First-principles data

crystal & symmetry & system & theory & result \\
\hline
Pt2Cu5Ge & Pbam & (100) surface, 7.9 Å film & r²SCAN & average distance from each atom to its closest neighbor 2.467 angstrom; film thickness measured between the outermost atomic centers 7.153 angstrom; minimum nearest-neighbour distance 2.410 angstrom \\
(101) rutile tungsten dioxide surface & P4$_2$/mnm, no. 136 & 4.7 Å thick film & r²SCAN & average distance from each atom to its closest neighbor 1.895 angstrom; film thickness measured between the outermost atomic centers 3.647 angstrom; minimum nearest-neighbour distance 1.863 angstrom \\
NaAgC2 & P4/mmm & (110) surface, 7.9 Å film & HSE & average distance from each atom to its closest neighbor 1.803 angstrom; film thickness measured between the outermost atomic centers 5.499 angstrom; minimum nearest-neighbour distance 1.237 angstrom \\
(110) KIn$_2$ClBr$_2$ surface & I4/mmm, no. 139 & 12.9 Å thick film & GGA-PBEsol & average distance from each atom to its closest neighbor 3.004 angstrom; film thickness measured between the outermost atomic centers 9.956 angstrom; minimum nearest-neighbour distance 2.954 angstrom \\
(11$\bar{2}$0) ScVO$_3$ surface & R$\bar{3}$, no. 148 & 7.7 Å thick film & r²SCAN & average distance from each atom to its closest neighbor 1.953 angstrom; film thickness measured between the outermost atomic centers 7.009 angstrom; minimum nearest-neighbour distance 1.720 angstrom \\
(11$\bar{2}$0) TiCuAl surface & P$\bar{6}$m2, no. 187 & 6.3 Å thick film & r²SCAN & average distance from each atom to its closest neighbor 2.526 angstrom; film thickness measured between the outermost atomic centers 4.436 angstrom; minimum nearest-neighbour distance 2.371 angstrom \\
(100) PdAuSn$_6$Sb$_2$ surface & C2, no. 5 & 17.4 Å thick film & r²SCAN & average distance from each atom to its closest neighbor 2.797 angstrom; film thickness measured between the outermost atomic centers 15.35 angstrom; minimum nearest-neighbour distance 2.725 angstrom \\
(100) ordered In$_{0.8}$Ga$_{0.2}$As surface & I$\bar{4}$, no. 82 & 9.5 Å thick film & r²SCAN & average distance from each atom to its closest neighbor 2.616 angstrom; film thickness measured between the outermost atomic centers 8.226 angstrom; minimum nearest-neighbour distance 2.492 angstrom \\
(100) RuPtNi$_2$ surface & I$\bar{4}$m2, no. 119 & 7.3 Å thick film & r²SCAN & average distance from each atom to its closest neighbor 2.507 angstrom; film thickness measured between the outermost atomic centers 5.379 angstrom; minimum nearest-neighbour distance 2.459 angstrom \\
Ca2Rh & Fm-3m & (111) surface, 11.8 Å film & r²SCAN & average distance from each atom to its closest neighbor 2.973 angstrom; film thickness measured between the outermost atomic centers 10.08 angstrom; minimum nearest-neighbour distance 2.962 angstrom \\
Zr2PtGe2 & C2/m & (100) surface, 8.9 Å film & r²SCAN & average distance from each atom to its closest neighbor 2.641 angstrom; film thickness measured between the outermost atomic centers 7.984 angstrom; minimum nearest-neighbour distance 2.491 angstrom \\
(010) CsVCl$_6$ surface & C2/m, no. 12 & 17.2 Å thick film & HSE & average distance from each atom to its closest neighbor 2.414 angstrom; film thickness measured between the outermost atomic centers 17.97 angstrom; minimum nearest-neighbour distance 2.203 angstrom \\
(11$\bar{2}$0) Ti$_3$Cu$_4$Al$_2$ surface & P$\bar{3}$m1, no. 164 & 4.2 Å thick film & r²SCAN & average distance from each atom to its closest neighbor 2.510 angstrom; film thickness measured between the outermost atomic centers 2.169 angstrom; minimum nearest-neighbour distance 2.496 angstrom \\
(110) ZrTaC surface & C2/m, no. 12 & 9.1 Å thick film & r²SCAN & average distance from each atom to its closest neighbor 2.162 angstrom; film thickness measured between the outermost atomic centers 8.268 angstrom; minimum nearest-neighbour distance 2.073 angstrom \\
(100) Y$_5$CS$_5$ surface & C2/m, no. 12 & 17.2 Å thick film & r²SCAN & average distance from each atom to its closest neighbor 2.610 angstrom; film thickness measured between the outermost atomic centers 15.81 angstrom; minimum nearest-neighbour distance 2.384 angstrom \\
CaPd2In7 & I4/mmm & (100) surface, 6.9 Å film & r²SCAN & average distance from each atom to its closest neighbor 2.839 angstrom; film thickness measured between the outermost atomic centers 5.036 angstrom; minimum nearest-neighbour distance 2.658 angstrom \\
(110) FeCoGaSi surface & F$\bar{4}$3m, no. 216 & 7.9 Å thick film & GGA-PBEsol & average distance from each atom to its closest neighbor 2.368 angstrom; film thickness measured between the outermost atomic centers 6.589 angstrom; minimum nearest-neighbour distance 2.327 angstrom \\
(100) CaRhP surface & I4$_1$md, no. 109 & 8.2 Å thick film & r²SCAN & average distance from each atom to its closest neighbor 2.468 angstrom; film thickness measured between the outermost atomic centers 6.629 angstrom; minimum nearest-neighbour distance 2.205 angstrom \\
IrSn$_4$ & - & slab model of the (100) surface, t ≈ 13 Å, outermost Sn atoms replaced with Ge & GGA-PBEsol & average distance from each atom to its closest neighbor 2.626 angstrom; thickness excluding van der Waals radii 11.48 angstrom; nearest-neighbour distance from a substitution site to the rest of the slab 2.396 angstrom \\
AgCu2 & P-3m1 & (11-20) surface, 5.4 Å film & r²SCAN & average distance from each atom to its closest neighbor 2.480 angstrom; film thickness measured between the outermost atomic centers 4.296 angstrom; minimum nearest-neighbour distance 2.399 angstrom \\
(100) ordered Ga$_{0.8}$Al$_{0.2}$Sb surface & I$\bar{4}$, no. 82 & 14.5 Å thick film & GGA-PBEsol & average distance from each atom to its closest neighbor 2.666 angstrom; film thickness measured between the outermost atomic centers 13.38 angstrom; minimum nearest-neighbour distance 2.628 angstrom \\
(101) Ta$_2$NbAl$_2$ surface & P4/mbm, no. 127 & 12.4 Å thick film & r²SCAN & average distance from each atom to its closest neighbor 2.626 angstrom; film thickness measured between the outermost atomic centers 11.39 angstrom; minimum nearest-neighbour distance 2.508 angstrom \\
(001) Co$_4$GaSe$_8$ surface & F$\bar{4}$3m, no. 216 & 5.0 Å thick film & r²SCAN & average distance from each atom to its closest neighbor 2.304 angstrom; film thickness measured between the outermost atomic centers 3.057 angstrom; minimum nearest-neighbour distance 2.241 angstrom \\
(11$\bar{2}$0) ScIn$_3$GaN$_5$ surface & R3m, no. 160 & 6.9 Å thick film & HSE & average distance from each atom to its closest neighbor 2.011 angstrom; film thickness measured between the outermost atomic centers 5.431 angstrom; minimum nearest-neighbour distance 1.853 angstrom \\
Ag4Cu & Pmmm & (110) surface, 6.8 Å film & r²SCAN & average distance from each atom to its closest neighbor 2.750 angstrom; film thickness measured between the outermost atomic centers 4.678 angstrom; minimum nearest-neighbour distance 2.613 angstrom \\
(101) V$_4$W$_3$ surface & I4/mmm, no. 139 & 9.1 Å thick film & r²SCAN & average distance from each atom to its closest neighbor 2.544 angstrom; film thickness measured between the outermost atomic centers 8.224 angstrom; minimum nearest-neighbour distance 2.451 angstrom \\
CuInS$_2$ (copper indium sulfide) & Pnma, no. 62 & (100) slab, 12.8 Å thick film & HSE & average distance from each atom to its closest neighbor 2.283 angstrom; film thickness measured between the outermost atomic centers 12.22 angstrom; minimum nearest-neighbour distance 2.155 angstrom \\
(110) Nb$_2$VMo surface & F$\bar{4}$3m, no. 216 & 4.5 Å thick film & r²SCAN & average distance from each atom to its closest neighbor 2.506 angstrom; film thickness measured between the outermost atomic centers 2.377 angstrom; minimum nearest-neighbour distance 2.409 angstrom \\
(010) ordered InP$_{0.5}$Sb$_{0.5}$ surface & Ima2, no. 46 & 11.0 Å thick film & r²SCAN & average distance from each atom to its closest neighbor 2.622 angstrom; film thickness measured between the outermost atomic centers 9.604 angstrom; minimum nearest-neighbour distance 2.527 angstrom \\
(100) CaIrGa$_3$ surface & I4mm, no. 107 & 4.2 Å thick film & r²SCAN & average distance from each atom to its closest neighbor 2.519 angstrom; film thickness measured between the outermost atomic centers 2.970 angstrom; minimum nearest-neighbour distance 2.387 angstrom \\
TiMo2 & I4/mmm & (110) surface, 6.6 Å film & r²SCAN & average distance from each atom to its closest neighbor 2.637 angstrom; film thickness measured between the outermost atomic centers 4.319 angstrom; minimum nearest-neighbour distance 2.594 angstrom \\
(100) Cs$_2$PtF$_4$Cl$_2$ surface & I4/mmm, no. 139 & 13.9 Å thick film & HSE & average distance from each atom to its closest neighbor 2.324 angstrom; film thickness measured between the outermost atomic centers 13.17 angstrom; minimum nearest-neighbour distance 1.946 angstrom \\